(101) surface of α-cristobalite SiO2 with a single-silanol density of 4.9 nm⁻², O atom (in C8H21HfN2O; bonded to H and Hf; accepting an H bond from O) of the adsorbed product of the step O-Hf(NEt2)3* + H2O → O-Hf(NEt2)2(OH)* + HNEt2 (earlier: Hf(NEt2)4 binds at O-H and loses NEt2 as HNEt2), adsorbed at an areal density of 0.61/nm² by r2SCAN+rVV10 (remark: the product may have lower forms) => bond length O-H 0.96 Å, bond length O-Hf 2.01 Å, hydrogen-bond length from H to its acceptor (accepted from O) 1.66 Å, height above the adsorbate-free surface's top heavy atom 1.4 Å